DFT results

| compound | system | functional | remark | energy relative to the antipolar Pbca film [meV per formula unit] |
|---|---|---|---|---|
| tetragonal (P42/nmc) ZrO2 with Ga on 6.25% of the cation sites and compensating vacancies on 1.56% of the O sites | clamped to the polar phase's (111) plane at -3% biaxial strain, in its own lowest orientation, one quasi-random Zr30Ga2O63 cell | PBEsol | the same calculation in r2SCAN+rVV10 missed its lab check | -58.5 |